DFT results

PBE+D3(BJ) gives a neutral missing hafnium atom (VHf) in HfPtSSe3 (space group #6) (24-atom simulation cell) an average nearest-neighbor outward relaxation at the defect site of -0.131 Å and a greatest distance moved by any host atom of 0.296 Å.
GGA-PBEsol gives a substitutional boron impurity at the carbon site (BC) (site 2 of 3) in Ti8C5 (space group #166) (on 1 of 10 sublattice sites) a substitution energy E_sub of 1.26 eV.